Calculated properties

- orthorhombic HfO2 (space group Pbca, antipolar), polar-phase (011) in-plane lattice, ε_∥ = 0%, this phase in its lowest-energy epitaxial orientation: HSE06 on r²SCAN+rVV10 geometries (remark: not checked against measurements) top of the occupied states relative to that of the polar orthorhombic Pca2_1 film, anion-aligned -0.12 eV, conduction band minimum relative to that of the polar Pca21 film (aligned at the anions) -0.21 eV